Computed values

compound	space group	functional	result
C₆H₁₀S₂	P2₁/c, monoclinic	r2SCAN+rVV10	average Bader volume per C atom 11.5 Å³; average Bader volume per H atom 6.8 Å³; average Bader volume per S atom 25.1 Å³
CoTe2	P-3m1	r2SCAN+rVV10	average Bader volume per Co atom 12.1 Å³; average Bader volume per Te atom 27.7 Å³
Ag₂SbS₃	Immm, orthorhombic	r2SCAN	average Bader volume per Ag atom 17.7 Å³; average Bader volume per Sb atom 18.4 Å³; average Bader volume per S atom 21.9 Å³
La₄GeSbN	Cmcm, orthorhombic	r2SCAN+rVV10	average Bader volume per La atom 24.6 Å³; average Bader volume per Ge atom 41.1 Å³; average Bader volume per Sb atom 43.9 Å³; average Bader volume per N atom 14.7 Å³
Co₂Zr₂Sc	P4/mbm, tetragonal	r2SCAN	average Bader volume per Sc atom 13.7 Å³; average Bader volume per Zr atom 16.3 Å³; average Bader volume per Co atom 21.2 Å³
RbRhUSe3	Cmcm	r2SCAN+rVV10	average Bader volume per Rb atom 26.5 Å³; average Bader volume per Rh atom 19.6 Å³; average Bader volume per U atom 19.3 Å³; average Bader volume per Se atom 30.3 Å³
Mn7V5O16	P21/c	r2SCAN+U	average Bader volume per Mn atom 10.3 Å³; average Bader volume per V atom 7.9 Å³; average Bader volume per O atom 12.6 Å³
ZnLi₂Ge	F-43m, cubic	r2SCAN	average Bader volume per Li atom 3.5 Å³; average Bader volume per Zn atom 19.3 Å³; average Bader volume per Ge atom 30.4 Å³